First-principles data

Q: What does r2SCAN+rVV10 give for SnBa₂Br (C2/m, No. 12)?
A: The states at the Fermi level per eV per atom of its element (Ba 5d) is 0.11, the states at the Fermi level per eV per atom of its element (Sn 5s) is 0.001, the states at the Fermi level per eV per atom of its element (Sn 5p) is 0.072 and the states at the Fermi level per eV per atom of its element (Br 4p) is 0.002.

Q: What does r2SCAN give for Al₉Ir₂Ca (I4₁/amd, No. 141)?
A: The states at the Fermi level per eV per atom of its element (Ca 3d) is 0.42, the states at the Fermi level per eV per atom of its element (Ir 5d) is 0.39 and the states at the Fermi level per eV per atom of its element (Al 3p) is 0.26.

Task: estimate the r2SCAN result for Zr3Cu4Zn4 (Immm).
Answer: states at the Fermi level per eV per atom of its element (Zr 4d) 1.21, states at the Fermi level per eV per atom of its element (Cu 3d) 0.12 and states at the Fermi level per eV per atom of its element (Zn 3d) 0.013

Q: What does r2SCAN give for Mn₃Sc₂Si (C2, No. 5)?
A: The states at the Fermi level per eV per atom of its element (Sc 3d) is 0.74, the states at the Fermi level per eV per atom of its element (Mn 3d) is 0.71 and the states at the Fermi level per eV per atom of its element (Si 3p) is 0.19.

Q: What does r2SCAN give for Zn₁₂Cu₅La₂ (R-3m, No. 166)?
A: The states at the Fermi level per eV per atom of its element (La 5d) is 1.25, the states at the Fermi level per eV per atom of its element (La 4f) is 0.11, the states at the Fermi level per eV per atom of its element (Cu 3d) is 0.098 and the states at the Fermi level per eV per atom of its element (Zn 3d) is 0.010.

Task: estimate the r2SCAN result for Tl₃Pr₅ (I4/mcm, No. 140).
Answer: states at the Fermi level per eV per atom of its element (Pr 5d) 0.80, states at the Fermi level per eV per atom of its element (Tl 6s) 0.017 and states at the Fermi level per eV per atom of its element (Tl 6p) 0.40

Task: estimate the r2SCAN result for K2Ni12As7 (P-6).
Answer: states at the Fermi level per eV per atom of its element (Ni 3d) 0.73, states at the Fermi level per eV per atom of its element (As 4s) 0.029 and states at the Fermi level per eV per atom of its element (As 4p) 0.43

Task: estimate the r2SCAN result for BaRhZn3 (C2/m).
Answer: states at the Fermi level per eV per atom of its element (Ba 5d) 0.76, states at the Fermi level per eV per atom of its element (Rh 4d) 0.55 and states at the Fermi level per eV per atom of its element (Zn 3d) 0.011

Q: What does r2SCAN give for Y3Ru2Sn7 (Cmmm)?
A: The states at the Fermi level per eV per atom of its element (Y 4d) is 0.64, the states at the Fermi level per eV per atom of its element (Ru 4d) is 0.87, the states at the Fermi level per eV per atom of its element (Sn 5s) is 0.067 and the states at the Fermi level per eV per atom of its element (Sn 5p) is 0.32.

Task: estimate the r2SCAN result for Pd₃Ir₂Ti₄ (C2/m, No. 12).
Answer: states at the Fermi level per eV per atom of its element (Ti 3d) 1.16, states at the Fermi level per eV per atom of its element (Ir 5d) 0.30 and states at the Fermi level per eV per atom of its element (Pd 4d) 0.29

Task: estimate the r2SCAN result for Zr3Pt4 (R-3).
Answer: states at the Fermi level per eV per atom of its element (Zr 4d) 0.63 and states at the Fermi level per eV per atom of its element (Pt 5d) 0.16

Task: estimate the r2SCAN result for La2NiSiN (P21/m).
Answer: states at the Fermi level per eV per atom of its element (La 5d) 0.32, states at the Fermi level per eV per atom of its element (La 4f) 0.062, states at the Fermi level per eV per atom of its element (Ni 3d) 0.75, states at the Fermi level per eV per atom of its element (Si 3p) 0.66 and states at the Fermi level per eV per atom of its element (N 2p) 0.20

Task: estimate the r2SCAN result for Ga₂Ru₃Sc₃B (P-62m, No. 189).
Answer: states at the Fermi level per eV per atom of its element (Sc 3d) 0.41, states at the Fermi level per eV per atom of its element (Ru 4d) 0.34, states at the Fermi level per eV per atom of its element (Ga 4s) 0.023, states at the Fermi level per eV per atom of its element (Ga 4p) 0.36 and states at the Fermi level per eV per atom of its element (B 2p) 0.17

Task: estimate the r2SCAN result for Ga₅InCu (P4/mmm, No. 123).
Answer: states at the Fermi level per eV per atom of its element (Cu 3d) 0.11, states at the Fermi level per eV per atom of its element (In 5s) 0.11, states at the Fermi level per eV per atom of its element (In 5p) 0.25, states at the Fermi level per eV per atom of its element (Ga 4s) 0.11 and states at the Fermi level per eV per atom of its element (Ga 4p) 0.32

Task: estimate the r2SCAN result for ordered Zr₀.₅Ti₀.₅C (R-3m, No. 166).
Answer: states at the Fermi level per eV per atom of its element (Zr 4d) 0.087, states at the Fermi level per eV per atom of its element (Ti 3d) 0.11 and states at the Fermi level per eV per atom of its element (C 2p) 0.15

Q: What does r2SCAN give for HfRuIn5 (P4/mmm)?
A: The states at the Fermi level per eV per atom of its element (Hf 5d) is 0.71, the states at the Fermi level per eV per atom of its element (Ru 4d) is 0.82, the states at the Fermi level per eV per atom of its element (In 5s) is 0.045 and the states at the Fermi level per eV per atom of its element (In 5p) is 0.21.